- low-cristobalite SiO$_{2}$ (101) facet terminated by single silanols at 4.9/nm², C atom (in C10H25HfN2O; bonded to 2 H, N and C; one of 2 alike) of the adsorbed product of the step O-Hf(NEtMe)3* + tBuOH → O-Hf(NEtMe)2(OtBu)* + HNEtMe (earlier: Hf(NEtMe)4 binds at O-H and loses NEtMe as HNEtMe), coverage 0.61 per nm²: r2SCAN ΔSCF on r2SCAN+rVV10 geometries (remark: its lab check passed, but had no case like this; the product may have lower forms) core-level C 1s binding energy (from the vacuum level of the adsorbate-free surface, calibrated to one measured line) 290.56 eV